{"formula": "Ge3Sc2Se3Te3", "sg": "C2/m", "xc": "r²SCAN", "electron effective mass m* [m_e]": 0.64}
{"formula": "wurtzite BP", "sg": "P63mc", "case": "biaxially strained by -1% in the (0001) plane", "xc": "LDA", "electron effective mass m* [m_e]": 0.33, "experiment": "unstrained BP (zincblende, F-43m): electron mass = 0.67 m_e (300 K)"}
{"formula": "In2S3", "case": "2D form, cell parameters taken from Sb2S3", "xc": "LDA", "electron effective mass m* [m_e]": 0.26}
{"formula": "Na4SSe", "sg": "Amm2", "xc": "GGA-PBE", "electron effective mass m* [m_e]": 0.20}
{"formula": "Al8P3As5", "sg": "R3m", "case": "+2% biaxial strain in (0001), no Poisson relaxation", "xc": "GGA-PBEsol", "electron effective mass m* [m_e]": 0.34}
{"formula": "PbSrHf2O6", "sg": "P4/mmm", "xc": "r²SCAN", "remark": "doubtful", "electron effective mass m* [m_e]": 0.83}
{"formula": "HfMoO5", "sg": "Pm", "case": "+1.5% biaxial strain in the (001) plane", "xc": "GGA-PBEsol", "remark": "doubtful", "electron effective mass m* [m_e]": 1.05}
{"formula": "wurtzite AlAs", "xc": "GLLB-SC", "remark": "doubtful", "electron effective mass m* [m_e]": 0.32, "experiment": "AlAs (zinc blende, F-43m): electron mass = 0.71 m_e (density-of-states)"}